InGaSb$_{2}$Se$_{2}$Te$_{4}$ (Pm, no. 6) was studied in rVV10, where its volume per atom equals 30 Å^3/atom. ZnC$_{4}$H$_{4}$SeS$_{3}$ (P1, no. 1) was studied in HSE, where its calculated band gap equals 3.0 eV. RbSc$_{2}$Cl$_{7}$ (Cmmm, no. 65) (-1.5% biaxial strain parallel to (001)) was studied in DFT-LDA, where its volume per atom equals 24 Å^3/atom. VTi3Si2Ge2 (Pm) (on the lattice of ZrTi3Si2Ge2) was studied in GGA-PBEsol, where its electron-phonon coupling constant λ equals 0.318 and its electronic mean free path ℓ at 300 K equals 4.219 nm. Within HSE12, Cd2Zn2S3Se (P3m1) is found to have a calculated band gap of 2.2 eV. Within HSE, BeCd3S4 (P-43m) (-0.5% biaxial strain in the (001) plane) is found to have a calculated band gap of 2.8 eV. Within r²SCAN, AlB$_{4}$P$_{5}$ (R3m, no. 160) is found to have a ΔH$_{f}$ of -0.3 eV atom⁻¹. Within r²SCAN, PbCd$_{3}$Se$_{3}$Te (Pmm2, no. 25) is found to have a calculated band gap of 1.6 eV. Within HSE, CsIn$_{2}$ClBr$_{2}$ (I4/mmm, no. 139) is found to have a calculated minimum vertical band gap of 2.825 eV, a m$_{h}$* (harmonic average over directions) of 0.525 m₀, a stiffness matrix element C11 of 21.83 GPa, a stiffness matrix element C12 of 14.94 GPa, a stiffness matrix element C13 of 5.71 GPa and a stiffness matrix element C33 of 25.87 GPa. Within PBEsol+DMFT, LaNiGe (P-6m2, no. 187) is found to have a largest long-lived d-shell local moment in the paramagnetic state of 0.086 Bohr magnetons, an instantaneous d-shell moment (maximum over sites) of 1.006 Bohr magnetons and a QP mass enhancement of 1.207. W$_{2}$Ti (Cmmm, no. 65) (keeping the W$_{2}$Mo lattice) was studied in HSE, where its calculated band gap equals 0.0 eV. Within r²SCAN, Rb$_{2}$ZrCl$_{2}$Br$_{4}$ (C2/m, no. 12) (+2% [010] uniaxial strain) (remark: without LO-TO splitting) is found to have an ω$_{max}$(Γ) of 307 cm^-1. Within r²SCAN, Zr$_{4}$CN$_{3}$ (Pmmm, no. 47) is found to have a B$_{0}$ of 255 GPa. K$_{2}$HOCl (P2$_{1}$/m, no. 11) (+2% strain along [001], no Poisson relaxation) was studied in PBEsol+D3, where its strain energy per atom equals 1.081 meV/atom and its uniaxial tensile stress (negative in compression) equals 0.854 GPa. Ti$_{2}$Si$_{2}$O$_{7}$ (C2/m, no. 12) was studied in AM05, where its magnetization M equals 0.2 μ_B/atom. MgMnPd$_{4}$Au$_{2}$N$_{2}$ (I4/mmm, no. 139) was studied in r²SCAN (remark: not the ground state), where its magnetization M equals 0.4 μ_B/atom.